Calculations on a polar o-phase (Pca21) HfO$_2$ (110) film with 8 layers of metal ions and vacuum on both sides (polar axis c, with 3 HF taken up on each face per 36 Å² cell) with r²SCAN+rVV10 (remark: not checked against measurements) yield a mean bond length of F bound to 1 cation (at the surface) of 1.97 Å, a mean Bader charge of F bound to 1 cation (at the surface) of -0.73 e, a mean bond length of F bound to 2 cations (at the surface) of 2.15 Å, a mean Bader charge of F bound to 2 cations (at the surface) of -0.77 e, a mean bond length of O bound to 3 cations (at the surface) of 2.08 Å and a mean Bader charge of O bound to 3 cations (at the surface) of -1.31 e.